Computed values

r2SCAN+rVV10 gives NaAgReCl6 (space group P-31c, trigonal) a mean Bader basin volume (Na) of 8.6 Å³, a mean Bader basin volume (Ag) of 19.6 Å³, a mean Bader basin volume (Re) of 13.5 Å³ and a mean Bader basin volume (Cl) of 28.1 Å³.
r2SCAN+rVV10 predicts that Na4Ag3Br8 (space group C2/m) has a mean Bader basin volume (Na) of 9.0 Å³, a mean Bader basin volume (Ag) of 19.5 Å³ and a mean Bader basin volume (Br) of 35.1 Å³.
r2SCAN+rVV10 predicts that InPS4 (space group C2/m, monoclinic) has a mean Bader basin volume (In) of 15.5 Å³, a mean Bader basin volume (P) of 10.4 Å³ and a mean Bader basin volume (S) of 27.7 Å³.
DFT-r2SCAN gives Ba2AuIn2 (space group C2/m, monoclinic) a mean Bader basin volume (Ba) of 31.6 Å³, a mean Bader basin volume (Au) of 33.0 Å³ and a mean Bader basin volume (In) of 37.5 Å³.
DFT-r2SCAN predicts that Ta4NbGeB2 (space group I4/mcm, tetragonal) has a mean Bader basin volume (Ta) of 14.9 Å³, a mean Bader basin volume (Nb) of 13.6 Å³, a mean Bader basin volume (Ge) of 18.2 Å³ and a mean Bader basin volume (B) of 11.1 Å³.
r2SCAN+rVV10 predicts that Ni2P2Se3S3 (space group P1, triclinic) has a mean Bader basin volume (Ni) of 11.1 Å³, a mean Bader basin volume (P) of 12.9 Å³, a mean Bader basin volume (Se) of 26.5 Å³ and a mean Bader basin volume (S) of 24.3 Å³.
DFT-r2SCAN predicts that Ti5Ni6Zn (space group Immm) has a mean Bader basin volume (Ti) of 9.7 Å³, a mean Bader basin volume (Ni) of 15.8 Å³ and a mean Bader basin volume (Zn) of 14.7 Å³.
r2SCAN+U+rVV10 predicts that Cs2MgCrBr6 (space group C2/m, monoclinic) has a mean Bader basin volume (Cs) of 37.6 Å³, a mean Bader basin volume (Mg) of 5.9 Å³, a mean Bader basin volume (Cr) of 12.3 Å³ and a mean Bader basin volume (Br) of 36.7 Å³.
DFT-r2SCAN gives Mn3FeIr4 (space group Pmmm) a mean Bader basin volume (Mn) of 9.5 Å³, a mean Bader basin volume (Fe) of 9.7 Å³ and a mean Bader basin volume (Ir) of 17.5 Å³.
DFT-r2SCAN predicts that La3ZnGa (space group Cmcm, orthorhombic) has a mean Bader basin volume (La) of 28.7 Å³, a mean Bader basin volume (Zn) of 27.3 Å³ and a mean Bader basin volume (Ga) of 31.0 Å³.
r2SCAN+rVV10 gives Cs4U3PuS8 (space group R-3m, rhombohedral) a mean Bader basin volume (Cs) of 36.0 Å³, a mean Bader basin volume (U) of 21.7 Å³, a mean Bader basin volume (Pu) of 21.5 Å³ and a mean Bader basin volume (S) of 31.3 Å³.
r2SCAN+rVV10 gives La2ZnInSe5 (space group Cmc2_1, orthorhombic) a mean Bader basin volume (La) of 21.7 Å³, a mean Bader basin volume (Zn) of 13.4 Å³, a mean Bader basin volume (In) of 20.6 Å³ and a mean Bader basin volume (Se) of 29.7 Å³.
DFT-r2SCAN gives FeCo6Ge (space group P-6m2, hexagonal) a mean Bader basin volume (Fe) of 10.6 Å³, a mean Bader basin volume (Co) of 10.9 Å³ and a mean Bader basin volume (Ge) of 13.1 Å³.
DFT-r2SCAN gives Sr2PdAuP2 (space group P-6m2) a mean Bader basin volume (Sr) of 18.4 Å³, a mean Bader basin volume (Pd) of 23.3 Å³, a mean Bader basin volume (Au) of 26.1 Å³ and a mean Bader basin volume (P) of 24.6 Å³.
DFT-r2SCAN gives Y4Ir3Au (space group P4/mmm, tetragonal) a mean Bader basin volume (Y) of 14.1 Å³, a mean Bader basin volume (Ir) of 27.6 Å³ and a mean Bader basin volume (Au) of 26.2 Å³.
DFT-r2SCAN gives KNaRhF6 (space group P312, trigonal) a mean Bader basin volume (K) of 20.5 Å³, a mean Bader basin volume (Na) of 8.3 Å³, a mean Bader basin volume (Rh) of 10.5 Å³ and a mean Bader basin volume (F) of 17.0 Å³.
DFT-r2SCAN gives MgNi4Sn5 (space group C2/m) a mean Bader basin volume (Mg) of 6.0 Å³, a mean Bader basin volume (Ni) of 15.5 Å³ and a mean Bader basin volume (Sn) of 22.0 Å³.
r2SCAN+U predicts that CaNiH3BP2O10 (space group C2/c, monoclinic) has a mean Bader basin volume (Ca) of 12.1 Å³, a mean Bader basin volume (Ni) of 8.7 Å³, a mean Bader basin volume (H) of 1.7 Å³, a mean Bader basin volume (B) of 1.1 Å³, a mean Bader basin volume (P) of 2.8 Å³ and a mean Bader basin volume (O) of 14.3 Å³.
r2SCAN+U predicts that Rb3U4O12 (space group R-3m, rhombohedral) has a mean Bader basin volume (Rb) of 21.6 Å³, a mean Bader basin volume (U) of 15.3 Å³ and a mean Bader basin volume (O) of 15.3 Å³.
DFT-r2SCAN gives Sr2AuIn2 (space group C2/m, monoclinic) a mean Bader basin volume (Sr) of 22.0 Å³, a mean Bader basin volume (Au) of 34.0 Å³ and a mean Bader basin volume (In) of 36.7 Å³.
r2SCAN+rVV10 gives Zr2As5 (space group Cmcm, orthorhombic) a mean Bader basin volume (Zr) of 13.7 Å³ and a mean Bader basin volume (As) of 22.2 Å³.
DFT-r2SCAN gives CsAg(BF4)2 (space group R-3, rhombohedral) a mean Bader basin volume (Cs) of 34.8 Å³, a mean Bader basin volume (Ag) of 20.9 Å³, a mean Bader basin volume (B) of 1.0 Å³ and a mean Bader basin volume (F) of 15.8 Å³.
DFT-r2SCAN gives Ca2ScPt3Si4 (space group P-4m2, tetragonal) a mean Bader basin volume (Ca) of 13.2 Å³, a mean Bader basin volume (Sc) of 10.9 Å³, a mean Bader basin volume (Pt) of 27.0 Å³ and a mean Bader basin volume (Si) of 16.3 Å³.
r2SCAN+U gives Mn2SiF8 (space group C2/m, monoclinic) a mean Bader basin volume (Mn) of 9.8 Å³, a mean Bader basin volume (Si) of 2.3 Å³ and a mean Bader basin volume (F) of 12.4 Å³.